Crystal & System & Method & Remark & Result \\
\hline
H-saturated Ge(100)-2×1 (two H per dimer, one on each Ge) & band of the C-C stretch of CH3 bonded to C (mixed with the rock of CH3 bonded to C; one mode per cell) at the reacting site after the step Ge-H* + Hf(NEtMe)4 → Ge-NEtMe* + HfH(NEtMe)3, slab model with a cell area of 1.3 nm² & rev-vdW-DF2 & the product may have lower forms & harmonic wavenumber 1043 cm-1 \\
amorphous SiO$_2$ with a surface OH density of 4.1 nm⁻² & band of the symmetric C-H stretch of CH3 bonded to N (2 modes per cell) at the reacting site before the step (O)2Hf(NEtMe)2* + H2O → (O)2Hf(NEtMe)(OH)* + HNEtMe (earlier: Hf(NEtMe)4 binds at O-H and loses NEtMe as HNEtMe, then the grafted group loses NEtMe as HNEtMe to another O-H), slab model with a cell area of 1.5 nm² & r2SCAN+rVV10 & such values missed their lab check in r2SCAN+rVV10; one small patch, and a learned potential made the glass & harmonic wavenumber (intensity-weighted mean) 2951 cm-1; anharmonic wavenumber (Morse estimate) 2815 cm-1; harmonic wavenumber with D in place of H 2119 cm-1 \\
hydroxylated m-HfO$_2$(001) (7.6 μ-OH per nm²) & band of the antisymmetric Hf-O stretch of OH bonded to two Hf (mixed with the bend of OH bonded to two Hf; one mode per cell) at the reacting site after the step O-H* + (O)2HfCl2* → (O)3HfCl* + HCl (earlier: HfCl4 binds at O-H and loses Cl as HCl, then the grafted group loses Cl as HCl to another O-H; one surface proton had also moved), slab model with a cell area of 1.1 nm² & r2SCAN+rVV10 & such values missed their lab check in r2SCAN+rVV10; the product may have lower forms; less sure, as it couples to atoms that were held & harmonic wavenumber 537 cm-1 \\
gallium nitride (GaN) & F interstitial defect next to a Si-on-Ga substitution (F$_{\mathrm{i}}$–Si$_{\mathrm{Ga}}$), charge 0, Cs symmetry, local vibrational mode: the 2nd highest of 10 found about its light atoms & PBEsol at r2SCAN's lattice & further local modes may be missing & harmonic wavenumber 766 cm-1 \\